Computed values

At the LDA on r2SCAN+rVV10 geometries level, a freestanding (100)-oriented cubic Fm-3m HfO2 thin film with a thickness of 8 cation layers (adsorbate-free, no symmetry breaking allowed) (remark: not checked against measurements) shows an energy of the crystal that it was cut from relative to the bulk monoclinic (P21/c) phase of 166.0 meV per cation.
At the r2SCAN on r2SCAN+rVV10 geometries level, a slab model of the orthorhombic Pca21 Hf0.5Zr0.5O2 (101) surface (free-standing, 6 cation layers) (polarization along the c axis, alternating Hf/Zr layers, bare surfaces) (remark: not checked against measurements) shows an energy of the crystal that it was cut from relative to the bulk monoclinic (P21/c) phase of 54.6 meV per cation and a vacuum level at the polarization's positive face minus that at its negative face of -0.90 eV.
According to r2SCAN+rVV10, a slab model of the orthorhombic Pca21 ZrO2 (001) surface (free-standing, 6 cation layers) (27 Å² surface cell with 2 F⁻ attached to the positive face and F on 2 of the negative face's O sites, polar along [001], faces identified by polarization as cut) (remark: not checked against measurements) has an energy of the crystal that it was cut from relative to the bulk monoclinic (P21/c) phase of 34.8 meV per cation.